K1 O24 Si8 V6 (001) (No. 12) by r2SCAN → surface formation energy 0.03 J/m²
Ca1 Si8 Te24 Y7 (No. 149) by RPBE (remark: on (0001)) → areal double-layer capacitance Cdl from DFT-RPBE 11.3 μF/cm², zero-charge potential calculated with the RPBE functional 0.89 V
Na2SrO2 (P-3m1) by r2SCAN+rVV10 → net magnetic moment μ 0.00 μB per atom
antimony telluride (No. 62) by HSE06+D3 → net magnetic moment μ 0.00 μB per atom